Calculated properties

* SiCl4 + (CH3)2NNH2 → SiCl3NHN(CH3)2 + HCl protolysis transition state in the gas phase, singlet path: ωB97X-D3(BJ) imag. freq. (abs. value) 180 1/cm, sum of Hirshfeld charges on the atoms of the first reactant -0.34 e
* TS for the homogeneous vapor-phase exchange of ligands that converts SiCl2(CH2CH3)2 and Zn(C2H5)2 into SiCl(CH2CH3)3 and Zn(C2H5)Cl, singlet path: ωB97X-D3(BJ) imag. freq. (abs. value) 175 1/cm, sum of Hirshfeld charges on the atoms of the first reactant -0.06 e
* TS for the homogeneous vapor-phase exchange of ligands that converts Ru(CH3)2Cl2 and Al(CH3)3 into Ru(CH3)3Cl and Al(CH3)2Cl, triplet path, step 2 of 2: ωB97X-D3(BJ) imag. freq. (abs. value) 87 1/cm, Ru–Al bond length (additional bond between the reactants) 2.53 angstrom, Mayer bond order of the extra ruthenium–aluminum bond connecting the two reactant fragments 0.30, Ru–C bond length (additional bond between the reactants) 2.59 angstrom, Mayer bond order of the extra ruthenium–carbon bond connecting the two reactant fragments 0.28, sum of Hirshfeld charges on the atoms of the first reactant -0.06 e
* transition state for the gas-phase abstraction reaction W(CH3)6 + NH2 → W(CH2)(CH3)5 + NH3, doublet path: ωB97X-D3(BJ) imag. freq. (abs. value) 1692 1/cm, sum of Hirshfeld charges on the atoms of the first reactant 0.05 e, α minus β electron population on the first reactant's atoms 0.45
* transition state of the gas-phase ligand exchange MoF5 + Al(N(CH3)2)3 → Mo(N(CH3)2)F4 + Al(N(CH3)2)2F, doublet path, step 2 of 2: ωB97X-D3(BJ) imag. freq. (abs. value) 80 1/cm, sum of Hirshfeld charges on the atoms of the first reactant -0.15 e, α minus β electron population on the first reactant's atoms 0.97
* transition state of the gas-phase addition W((CH3)3CN)2(N(CH3)2)2 + CH3OH → W((CH3)3CNH)((CH3)3CN)(N(CH3)2)2(CH3O), singlet path: ωB97X-D3(BJ) imag. freq. (abs. value) 1267 1/cm, sum of Hirshfeld charges on the atoms of the first reactant 0.12 e
* the transition state of the gas-phase protolysis RuCp2 + PH3 → Ru(PH2)Cp + CpH, singlet path: ωB97X-D3(BJ) imag. freq. (abs. value) 1378 1/cm, sum of Hirshfeld charges on the atoms of the first reactant 0.03 e
* IrHF5 + H2 → IrH2F4 + HF protolysis transition state in the gas phase, doublet path, step 1 of 2: ωB97X-D3(BJ) imag. freq. (abs. value) 1715 1/cm, sum of Hirshfeld charges on the atoms of the first reactant -0.16 e, α minus β electron population on the first reactant's atoms 0.57
* saddle point for acidic hydrolysis of the Sn-O bond in Sn(OH)3-OSn(OH)3, a cluster model of SnO2, by H3O⁺ in water, 2 further explicit waters, etchant at 1 mol/L, hydrolysis; at this point: Sn-O breaks: B3LYP-D4/C-PCM unsigned wavenumber of the imaginary mode 50 1/cm
* first-order saddle point along the gas-phase silylation pathway from MoO2I2 + SiH2Cl2 to MoO2(SiHCl2)I + HI, singlet path: ωB97X-D3(BJ) imag. freq. (abs. value) 253 1/cm, Mo–H bond length (additional bond between the reactants) 2.06 angstrom, Mayer bond order of the extra molybdenum–hydrogen bond connecting the two reactant fragments 0.19, sum of Hirshfeld charges on the atoms of the first reactant -0.03 e
* the transition state of the gas-phase abstraction Nb(CH3)3Cl2 + CH3 → Nb(CH2)(CH3)2Cl2 + CH4, doublet path: ωB97X-D3(BJ) imag. freq. (abs. value) 1522 1/cm, sum of Hirshfeld charges on the atoms of the first reactant -0.04 e, α minus β electron population on the first reactant's atoms 0.46
* the transition state of the gas-phase ligand exchange CrO2Cl2 + AlH(CH3)2 → CrH(O)2Cl + Al(CH3)2Cl, singlet path, step 1 of 2: ωB97X-D3(BJ) imag. freq. (abs. value) 55 1/cm, sum of Hirshfeld charges on the atoms of the first reactant 0.16 e
* RhF6 + CH3CH2OH → Rh(CH3CH2O)F5 + HF protolysis transition state in the gas phase, quartet path: ωB97X-D3(BJ) imag. freq. (abs. value) 130 1/cm, sum of Hirshfeld charges on the atoms of the first reactant -0.33 e, α minus β electron population on the first reactant's atoms 2.00
* the transition state of the gas-phase protolysis W(OH)F5 + H2O → W(OH)2F4 + HF, singlet path: ωB97X-D3(BJ) imag. freq. (abs. value) 400 1/cm, sum of Hirshfeld charges on the atoms of the first reactant -0.08 e
* HfCl2I2 + HI → HfClI3 + HCl protolysis transition state in the gas phase, singlet path: ωB97X-D3(BJ) imag. freq. (abs. value) 474 1/cm, sum of Hirshfeld charges on the atoms of the first reactant -0.06 e
* transition state of the gas-phase reaction MoH2Cp2 + SiF(OH)(OSiH3)2 → MoH(OSiF(OSiH3)2)Cp2 + H2, singlet path; second reactant: a molecular model of a silanol beside a fluoride; surface modeled: silica: ωB97X-D3(BJ) imag. freq. (abs. value) 588 1/cm, Mo–H bond length (additional bond between the reactants) 2.38 angstrom, Mayer bond order of the extra molybdenum–hydrogen bond connecting the two reactant fragments 0.18, sum of Hirshfeld charges on the atoms of the first reactant 0.62 e
* the first transition state in the aqueous cleavage of the Ga-O bond of Ga(OH)2(H2O)-OIn(OH)2(H2O) (a cluster model of an oxide of In, Ga, Zn or Sn, such as IGZO or ITO) by HF with H3O⁺, 3 further explicit waters, etchant at 1 mol/L, its parts already together, a path on which the metal first binds the new group; at this point: Ga-F forms: B3LYP-D4/C-PCM unsigned wavenumber of the imaginary mode 96 1/cm, bond angle between the attacking and departing groups 81 degrees
* transition state of the gas-phase abstraction Co(Me-amd)2 + CH3 → Co(CH3NC(CH3)NCH2)(Me-amd) + CH4, triplet path; Me-amd: N,N'-dimethylacetamidinate: ωB97X-D3(BJ) imag. freq. (abs. value) 1509 1/cm, sum of Hirshfeld charges on the atoms of the first reactant 0.05 e, α minus β electron population on the first reactant's atoms 1.44
* gas-phase Pt(CH3)2(CO)2 + Si2H6 → Pt(SiH3)2(CH3)2(CO)2 oxidative addition transition state, singlet path: ωB97X-D3(BJ) imag. freq. (abs. value) 215 1/cm, sum of Hirshfeld charges on the atoms of the first reactant 0.14 e
* TS for the homogeneous vapor-phase exchange of ligands that converts GeH2(CH2CH3)2 and Zn(C2H5)2 into GeH(CH2CH3)3 and ZnH(C2H5), singlet path: ωB97X-D3(BJ) imag. freq. (abs. value) 242 1/cm, Ge–Zn bond length (additional bond between the reactants) 2.59 angstrom, Mayer bond order of the extra germanium–zinc bond connecting the two reactant fragments 0.27, sum of Hirshfeld charges on the atoms of the first reactant -0.01 e
* Ta(CH3)3Cl2 + CH3SH → Ta(CH3S)(CH3)2Cl2 + CH4 protolysis transition state in the gas phase, singlet path: ωB97X-D3(BJ) imag. freq. (abs. value) 996 1/cm, Ta–H bond length (additional bond between the reactants) 2.10 angstrom, Mayer bond order of the extra tantalum–hydrogen bond connecting the two reactant fragments 0.12, sum of Hirshfeld charges on the atoms of the first reactant -0.10 e
* first transition state in the aqueous cleavage of the Ga-O bond of Ga(OH)2(H2O)-OSn(OH)3 (a cluster model of an oxide of In, Ga, Zn or Sn, such as IGZO or ITO) by oxalic acid, 3 further explicit waters, etchant at 1 mol/L, a path on which the metal first binds the new group; at this point: Ga-O forms: B3LYP-D4/C-PCM unsigned wavenumber of the imaginary mode 78 1/cm, length of the partially formed Ga-O bond 2.566 angstrom
* second transition state in the aqueous cleavage of the Si-O bond of Si(OH)3-OAl(OH)2(H2O) (a cluster model of a silicate of Al) by water (helped by H3PO4), 3 further explicit waters, etchant at 1 mol/L, associative path; at this point: H transfer: B3LYP-D4/C-PCM unsigned wavenumber of the imaginary mode 265 1/cm
* the transition state of the gas-phase abstraction Rh(EtCp)(chd) + CH3 → Rh(cyclo[CH2CHCHCHCHCH])(EtCp) + CH4, doublet path; chd: 1,3-cyclohexadiene: ωB97X-D3(BJ) imag. freq. (abs. value) 1434 1/cm, sum of Hirshfeld charges on the atoms of the first reactant 0.04 e, α minus β electron population on the first reactant's atoms 0.43